* α-cristobalite SiO₂(101) with a single-silanol density of 4.9 nm⁻², band of the rock of CH3 bonded to O (6 modes per cell) at the reacting site after the step O-H* + Hf(OMe)4 → O-Hf(OMe)3* + MeOH, cell area 1.6 nm²: DFT-PBEsol (remark: not checked against measurements; the product may have lower forms) I_IR per cell (E ⊥ surface) 6.7 km/mol
* a-InGaZnO₄ (low density, 5.24 g/cc), O atom (bonded to 2 In and 1 Zn; 3.50 Å from the defect) at interstitial H (charge +1; as a hydroxyl; nearest metals Ga at 2.3 Å, Zn at 2.6 Å, Zn at 2.8 Å, Ga at 3.3 Å and In at 3.5 Å): DFT-r2SCAN (remark: not checked against measurements; a learned potential made the glass; without the cell's charged background, about 0.2 eV higher per unit of positive charge; with the core hole its sign may differ) initial-state O 1s core-level shift (CLS) from the mean O binding energy in the defect-free film -0.11 eV, defect-induced initial-state shift in the O 1s binding energy of the same atom 0.14 eV